Computed values

ordered Cd₀.₄Zn₀.₆Te (R3m); DFT (LDA); atomic volume 29.8 A^3/atom
Cu₂GeS₃ (Imm2); r2SCAN+D3(BJ)-ATM; atomic volume 18.1 A^3/atom
ordered PtI₀.₅Br₁.₅ (P1), -3% (001) biaxial strain; DFT-PBEsol; atomic volume 28.0 A^3/atom
CuHf₂Pd (Fm3̄m); DFT-r2SCAN; atomic volume 17.5 A^3/atom
AgAl₃Co₂ (P4/mmm); DFT (LDA); atomic volume 12.5 A^3/atom
LaY3Se6 (Fdd2); PET-OMAD-S (machine-learned potential); atomic volume 29.2 A^3/atom
Mg2CrSO8 (Amm2); AM05; atomic volume 11.9 A^3/atom
NbNiRh (P6₃/mmc); PET-OMat-S (machine-learned potential); atomic volume 14.3 A^3/atom
Cu₂RhSc (P4/mmm); DFT-HSE06; atomic volume 14.2 A^3/atom
Cu₂O₂Sr (I4₁/amd); DFT-PBEsol; atomic volume 14.4 A^3/atom
HfNi₂Si₂ (I4/mmm), 15 GPa; HSEsol; atomic volume 12.2 A^3/atom
Al₃AsGaN₂P (Pm); DFT-PBEsol; atomic volume 15.3 A^3/atom
BeK₃P₂Rb (R3m); DFT-r2SCAN; atomic volume 33.2 A^3/atom
SnPbInI7 (Cm); DFT-PBEsol; atomic volume 37.6 A^3/atom
MgN₂Si (R3̄m); PET-MAD-S 1.6 (machine-learned potential); atomic volume 12.9 A^3/atom
La₆MoS₁₂ (R3̄); PET-OMAD-S (machine-learned potential); atomic volume 25.4 A^3/atom